SOGGA11 predicts that V substituting for W (7-fold site) in MoW2O8 (Amm2) (1 in 6) has an electronic density of states near the Fermi level (within about 0.4 eV) of 0.244 states/eV per atom.
DFT (LDA) predicts that a neutral tellurium vacancy (next to 1 Mo and 2 Zr) in a sheet of ZrMo₂Se₄Te₂ (27-atom cell, from the pure elements) (remark: doubtful: it includes the strain energy of another functional's geometry) has an E_form of 1.68 eV.
optB86b-vdW gives a silicon atom occupying a germanium lattice site in clinopyroxene MgGeO₃ (1 in 8) (remark: doubtful: it includes the strain energy of another functional's geometry) a substitutional energy of -3.51 eV.
hybrid DFT (HSE06) predicts that a neutral Bi vacancy in Bi2FeAlO6 (R-3) (40-atom cell) (remark: not the ground state; doubtful: the moment doesn't fit the electron count, so bands are partly filled on this k-mesh) has a calculated max. energy gap near EF of 1.424 eV, a calculated energy gap between occupied and unoccupied states of 0.000 eV, a total spin magnetic moment of the cell of 17.5 Bohr magnetons and a maximum local spin moment of 4.203 Bohr magnetons.
DFT (r2SCAN) predicts that the (112̄0) surface plane of Ti₃MoAl₂ (P3̄m1, trigonal) (8.9 Å film) has a workfunction of 4.61 eV.
DFT (r2SCAN) predicts that a zinc atom occupying an aluminum lattice site (13-fold site) in Ru₅Al₆ (C2/m, monoclinic) (1 in 18) has an electronic density of states near the Fermi level (within about 0.4 eV) of 0.718 states/eV per atom.
DFT-PBEsol gives the (110) surface plane of V₂Rh₃ (Immm, orthorhombic) (4.3 Å film) a calculated energy gap of 0.00 eV.
DFT (r2SCAN) predicts that a neutral Ti-on-In antisite in Ti2WIn (P4/mmm) (32-atom cell) has an average displacement of first-nearest-neighbor atoms away from the defect site of -0.044 Å and a maximum host-atom displacement Δr_max of 0.104 Å.
DFT-PBEsol gives Pt substituting for Cu in SrAgCu (I-4m2) (1 in 10) an electronic density of states near the Fermi level (within about 0.4 eV) of 0.390 states/eV per atom.
HSEsol gives a neutral Hf vacancy (site 2 of 3) in Hf3Zr2CN4 (R3m) (30-atom cell) an electronic density of states near the Fermi level (within about 0.4 eV) of 0.200 states/eV per atom.
SCAN+rVV10 predicts that a neutral Mn-on-Ir antisite in Mn2IrAl (F-43m) (32-atom cell) has an electronic density of states near the Fermi level (within about 0.4 eV) of 0.456 states/eV per atom, a spin polarisation near the Fermi level of -13.44 %, a total spin magnetic moment of the cell of 65.37 Bohr magnetons and a maximum local spin moment of 3.886 Bohr magnetons.
DFT-PBEsol predicts that the (101) surface of TiNi2Si3 (I4/mmm) (3.7 Å film) has an E_surf of 2.12 J/m².